Simulation summary

Within PBE, orthorhombic MnB4 (No. 71) (spins alternating (110) planes) (remark: doubtful: it includes the strain energy of another functional's geometry) is found to have an E − EFM (FM-initialized reference) of 72.19 meV per Mn atom. Within PBEsol, hexagonal MnP2O7 (No. 176) (no spin) is found to have an E − EFM (FM-initialized reference) of 1448 meV per Mn atom.